{"compound": "cinnabar-type mercury(II) selenide", "system": "strained +2.4% in shear between [11-20] and [1-100]", "method": "HSE06+D3(BJ)", "lowest photon energy hν with α ≥ 10 μm⁻¹ [eV]": 2.659, "589 nm reflectivity [%]": 31.46, "refractive index at 589 nm": 3.549, "k (589 nm)": 0.132, "refractive index at 193 nm": 1.225, "k (193 nm)": 2.054, "expt.": "unstrained HgSe (F-43m): refractive index 3.46 (at 589 nm)"}